DFT results

r2SCAN+rVV10 run on Fr2CuI5 [Fmmm, #69] finished: mean Fr Bader volume = 45.2 Å³, mean Cu Bader volume = 22.0 Å³, mean I Bader volume = 51.4 Å³